{"formula": "decomposition of molecularly adsorbed CO to surface-bound C and O on the ruthenium (10-15) face with a pre-existing O adlayer of 14.8 atoms/nm²", "case": "1.35 nm² cell", "xc": "rev-vdW-DF2", "remark": "not checked against measurements; the surface itself rearranges; the layer rearranges into a higher form than its reference, and a lower one may exist; the search may have missed a lower arrangement of the layer", "reaction energy (each species adsorbed separately) [eV]": 2.53}
{"formula": "step in which adsorbed CCCHCHCCHO and adsorbed O react to give adsorbed CCCHCHCCO and adsorbed OH on Mo(111)", "xc": "RPBE//rev-vdW-DF2", "remark": "not checked against measurements", "reaction energy (each species adsorbed separately) [eV]": -0.14}
{"formula": "amorphous Si3N4 with 4.3 NH2 and 4.3 NH per nm²", "case": "reaction N-H* + Ru(EtCp)2 → N-Ru(EtCp)* + EtCpH (Ru(EtCp)2 = bis(ethylcyclopentadienyl)ruthenium) at a full inhibitor layer of methanesulfonic acid (bound by MeSO3H + NH2* → CH3SO3* + NH3; 3.4 per nm²), 1.16 nm² cell", "xc": "rev-vdW-DF2//r²SCAN+rVV10", "remark": "not checked against measurements; its edge-sharing tetrahedra may be unusually reactive; one patch of a glass that a learned potential made; the slab has a lower form", "reaction energy (from the separated reactants to the adsorbed products) [eV]": 2.89, "reaction energy (from the separated reactants to the separated products) [eV]": 3.16}
{"formula": "a-SiO2 with a surface OH coverage of 4.1 per nm²", "case": "reaction O-H* + SiMe3(OMe) → O-SiMe3* + MeOH (SiMe3(OMe) = methoxytrimethylsilane), 1.45 nm² cell", "xc": "ωB97M-V//r²SCAN+rVV10", "remark": "not checked against measurements; one patch of a glass that a learned potential made; the slab has a lower form", "reaction energy (from the separated reactants to the adsorbed products) [eV]": -0.88, "reaction energy (from the separated reactants to the separated products) [eV]": -0.42, "desorption energy of the gaseous product [eV]": 0.46}
{"formula": "otherwise H-covered Si(110)", "case": "reaction Si2Cl6(g) → SiCl3* + SiCl3* (dissociative adsorption) at two bonded surface atoms (bare Si and bare Si), 1.25 nm² cell", "xc": "RPBE//r²SCAN+rVV10", "remark": "not checked against measurements", "reaction energy (from the separated reactants to the product) [eV]": 0.00}
{"formula": "bare (111) face of copper", "case": "reaction [C6H13S]* + HfCl4 → Cl* + [C6H13S]HfCl3 at a full inhibitor layer of hexanethiol (bound by HexSH → C6H13S* + ½ H2; 6.1 per nm²), less one molecule per cell,, 1.48 nm² cell", "xc": "optB88-vdW//r²SCAN+rVV10", "remark": "not checked against measurements", "reaction energy (from the separated reactants to the separated products) [eV]": 1.39}